W4PtCuAl10 (space group Fmmm), Zn on the Al site (next to 6 Al, 1 Cu, 1 Pt and 4 W), 1 in 20
functional: DFT-r2SCAN
cell length a: 7.577 angstrom
b lattice parameter: 7.558 angstrom
c-axis lattice parameter: 16.50 angstrom
⟨dNN⟩ (dopant site, 12-fold coordination): 2.748 angstrom
volume change per atom: -0.219 %

CuO (cupric oxide) (space group P4_2/mmc), As on the Cu site, 1 in 16
functional: DFT-r2SCAN
cell length a: 2.910 angstrom
c-axis lattice parameter: 5.141 angstrom
⟨dNN⟩ (dopant site, 4-fold coordination): 1.938 angstrom
volume change per atom: 1.432 %

BeZn2S3 (space group Imm2), Al on the Be site, 1 in 5
functional: DFT-r2SCAN
cell length a: 3.717 angstrom
b lattice parameter: 11.15 angstrom
c-axis lattice parameter: 5.226 angstrom
⟨dNN⟩ (dopant site, 4-fold coordination): 2.284 angstrom
volume change per atom: 1.907 %

CrS2 (chromium disulfide) (space group R3m), P on the S site (site 1 of 2), 1 in 32
functional: rVV10
cell length a: 3.088 angstrom
c-axis lattice parameter: 18.04 angstrom
⟨dNN⟩ (dopant site, 3-fold coordination): 2.348 angstrom
volume change per atom: -0.596 %

CaPd4Sn2 (space group I4/mcm), Li substituting for Pd, 1 in 16
functional: DFT-r2SCAN
cell length a: 8.022 angstrom
c-axis lattice parameter: 8.508 angstrom
⟨dNN⟩ (dopant site, 11-fold coordination): 2.866 angstrom
volume change per atom: -0.143 %

Sr2RhCuO6, (100) slab, about 10 Å thick
functional: DFT-PBEsol
cell length a: 5.236 angstrom
b lattice parameter: 8.659 angstrom
⟨dNN⟩: 1.997 angstrom
out-of-plane distance between the outermost atoms: 9.880 angstrom

ordered Ba0.5Ca0.5PtGa (space group P-3m1), Mg on the Ca site, 1 in 4
functional: DFT-r2SCAN
cell length a: 4.433 angstrom
⟨dNN⟩ (dopant site, 12-fold coordination): 2.959 angstrom
volume change per atom: -2.921 %

Cu2CoCrO4 (space group C2/m)
functional: DFT-HSE06
cell length a: 5.012 angstrom
b lattice parameter: 2.914 angstrom
c-axis lattice parameter: 11.33 angstrom